First-principles data

CaSr4Se3S2 (Cm)
functional: r2SCAN
wavenumber of the lowest-lying optical phonon at the Brillouin zone centre (negative if imaginary): 84.61 cm^-1
mean electronic dielectric constant ε_∞: 4.595
long-wavelength index of refraction (isotropic average): 2.143

TiTa₃C₂ (P3m1)
functional: HISS
wavenumber of the lowest-lying optical phonon at the Brillouin zone centre (negative if imaginary): 65.30 cm^-1

TiAu₂ (I4/mmm), +0.8% uniaxial strain along [100]
functional: PBEsol
wavenumber of the lowest-lying optical phonon at the Brillouin zone centre (negative if imaginary): 119.4 cm^-1

eta-Ti3N2 (R-3m), at 5 GPa
functional: PBEsol
wavenumber of the lowest-lying optical phonon at the Brillouin zone centre (negative if imaginary): 139.9 cm^-1

InAlPSb (Pmm2), on the lattice of InGaPSb
functional: PBEsol
wavenumber of the lowest-lying optical phonon at the Brillouin zone centre (negative if imaginary): 30.28 cm^-1

Zr₅Zn (P6̄2m), +1.5% shear strain between [1-100] and [11-20]
functional: PBEsol
wavenumber of the lowest-lying optical phonon at the Brillouin zone centre (negative if imaginary): 66.55 cm^-1

InGa₄PAs₄ (R3m), at 3 GPa
functional: PET-OMat-S+D3(BJ) (machine-learned potential)
wavenumber of the lowest-lying optical phonon at the Brillouin zone centre (negative if imaginary): 29.31 cm^-1

InScY4Sb6 (Cm)
functional: MACE-MPA-0 (machine-learned potential)
wavenumber of the lowest-lying optical phonon at the Brillouin zone centre (negative if imaginary): 28.08 cm^-1

AgPt₂Cu (Pmmm)
functional: SevenNet-0 (machine-learned potential)
wavenumber of the lowest-lying optical phonon at the Brillouin zone centre (negative if imaginary): 57.87 cm^-1

CdPb₂I₆ (C2/m), on the lattice of MgPb2I6
functional: rVV10
wavenumber of the lowest-lying optical phonon at the Brillouin zone centre (negative if imaginary): 14.03 cm^-1

Cd₄Be₂STe₅ (P3m1)
functional: PBEsol
wavenumber of the lowest-lying optical phonon at the Brillouin zone centre (negative if imaginary): -120.7 cm^-1

LiLa₂AuO₂Se₂ (P4̄m2), +1.6% biaxial strain in the (001) plane
functional: r2SCAN+D3(BJ)-ATM
wavenumber of the lowest-lying optical phonon at the Brillouin zone centre (negative if imaginary): 20.55 cm^-1
mean electronic dielectric constant ε_∞: 6.885
long-wavelength index of refraction (isotropic average): 2.624